Calculated properties

Sc3AsS2 [C2/m, No. 12] was studied in r2SCAN+rVV10, where its density of states within about 0.4 eV of the Fermi level equals 0.430 states/eV per atom.
Within HSE06, Ga3Al4P6Sb [R3m, No. 160] is found to have a calculated smallest direct gap of 0.721 eV.
CaSrSeTe [R3m, No. 160] was studied in PBEsol, where its static permittivity equals 12.1.
Within r2SCAN, ZrNbV4 intermetallic [F-43m, No. 216] is found to have a lowest optical phonon at the zone centre (negative if imaginary) of 154.2 cm⁻¹.